| compound | case | functional | remark | result |
|---|---|---|---|---|
| cleavage of hydrogen from surface-bound CH₃C(C)CH₃, with CH₃C(C)CH₂ and H both staying adsorbed, on Mo₅Si₃(110) terminated by silicon | - | rev-vdW-DF2 | not checked against measurements | reaction energy at infinite separation of the adsorbed species -0.08 eV |
| clean (0001) facet of Ru | reaction RuO4 → RuO3* + O* at a full inhibitor layer of (dimethylamino)trimethylsilane (bound by SiMe3(NMe2) → SiC5H14N* + ½ H2; 1.9 per nm²), 1.57 nm² surface unit cell | optB88-vdW//r2SCAN+rVV10 | not checked against measurements; its electronic state is in doubt; the inhibitors move aside, over an unknown barrier | ΔE_r for forming the adsorbed products from the non-interacting reactants -4.15 eV |
| a-HfO₂ slab with 6.7 surface OH per nm² | reaction MoO2Cl2 → MoO2Cl* + Cl* at a full inhibitor layer of acetylacetone (enol) (bound by Hacac + OH* → C5H7O2* + H2O; 3.3 per nm²), 1.19 nm² surface unit cell | r2SCAN+rVV10 | not checked against measurements; a surface atom is drawn up, over an unknown barrier; one patch of a glass that a learned potential made | ΔE_r for forming the adsorbed products from the non-interacting reactants -0.50 eV |
| the reaction C2H5* → C2H4* + H* on Sc/Si-terminated ScSi(010) (axes c < a < b) | - | r2SCAN+rVV10//rev-vdW-DF2 | not checked against measurements | reaction energy at infinite separation of the adsorbed species 0.45 eV |
| the reaction cyclo[CH2CH2CH2CHCH]* → cyclo[CH2CH2CHCHCH]* + H* on Al/Co-terminated CoAl(110) | - | optB88-vdW//rev-vdW-DF2 | not checked against measurements | reaction energy at infinite separation of the adsorbed species -0.14 eV |
| (111)-oriented silicon in which every top surface atom carries one H atom | etch step (*Si)3Si• + XeF2(g) → (*Si)3SiF + XeF(g) (the dangling bond taking F from XeF2), 1.15 nm² supercell | r2SCAN+rVV10 | not checked against measurements; other bonds change too | final-state energy relative to the separated reactants (products still adsorbed) -6.01 eV |
| decomposition of the MoF adsorbate to Mo and F adatoms on molybdenum (110) | - | RPBE//rev-vdW-DF2 | this method puts whole depositions too far uphill | reaction energy at infinite separation of the adsorbed species 0.41 eV |
| the reaction SiClN(CH3)2* → N(CH3)2* + SiCl* on Si-terminated tetragonal MoSi2(112) | - | rev-vdW-DF2 | not checked against measurements; the surface itself rearranges | reaction energy at infinite separation of the adsorbed species 0.06 eV |